First-principles data

crystal & case & theory & remark & infrared intensity (per cell, field normal to the surface) [km/mol] \\
\hline
α-cristobalite SiO2(101) with 4.9 single silanols per nm² & band of the Si-O stretch of OH bonded to Si (mixed with the motion of the slab's own bonds; one mode per cell) at the reacting site after the step O-HfBr3* + H2S → O-HfBr2(SH)* + HBr (earlier: HfBr4 binds at O-H and loses Br as HBr), 1.6 nm² cell & HSE06-D3(BJ) & not checked against measurements; the product may have lower forms & 53 \\